DFT results

- CuTi₂ (Cmcm): DFT (r2SCAN) plasma energy ħω_p 2.64 eV, Fermi-surface rms average of vF 2.01 ×10⁵ m/s, ρ·λ 16.2 ×10⁻¹⁶ Ω m², minimum plasma energy ħω_p 1.89 eV, maximum plasma frequency 3.04 eV, product of bulk resistivity and mean free path (ρ0λ) along the optimal axis 12.6 ×10⁻¹⁶ Ω m²
- Br₃CuSr (Pna2₁): r²SCAN+rVV10 volume per atom 27.6 Å^3/atom
- CaCu₂La₂ (P4/mbm): DFT (r2SCAN) reflectance at 450 nm 47 %, reflectance at 550 nm 57 %, reflectance at 633 nm 61 %, reflectance at 650 nm 63 %
- MnNb3Se8 (P-6m2): r²SCAN+rVV10 average QTAIM atomic volume of Mn 10.7 Å³, average QTAIM atomic volume of Nb 13.9 Å³, average QTAIM atomic volume of Se 26.4 Å³